{"compound": "amorphous Al2O3 on amorphous InGa3Zn2O8", "system": "O vacancy with added S (charge +2; 1.4 Å into the amorphous InGa3Zn2O8 from the interface; nearest its centre are S at 0.0 Å, O at 1.7 Å and Al at 2.3 Å) in a stack", "method": "PBEsol on HSE06 geometries", "remark": "atoms' shifts narrowly missed their lab check; one small model of the interface; includes a wider rearrangement of the stack; an unsure alignment; atoms move off their sites", "defect-induced initial-state ΔE_B(Zn 2p) for one atom at a distance of 3.3 Å from the defect center [eV]": 0.38, "defect-induced O 1s XPS binding energy shift in the initial-state approximation for the one atom of the lower-valued of 2 types located 3.4 Å from the center of the defect [eV]": 0.16, "initial-state contribution to the defect-induced O 1s binding-energy shift ΔE_B of an individual atom 3.4 Å from the defect center (algebraically higher of 2 distinct shifts at that distance) [eV]": 0.45, "defect-induced initial-state ΔE_B(O 1s) for one atom at a distance of 3.5 Å from the defect center [eV]": 0.32}